1. W(110) with one W atom 2.2 Å below the surface replaced by Hf: r2SCAN+rVV10 on rescaled rev-vdW-DF2 geometries (remark: the same calculation in rev-vdW-DF2 missed its lab check on pure metals) formation energy of substitutional Hf on the W site (referenced to the elemental solids) -0.21 eV, energy of the impurity at this site relative to the same kind of site 4.4 Å deep (negative means more stable here) 0.08 eV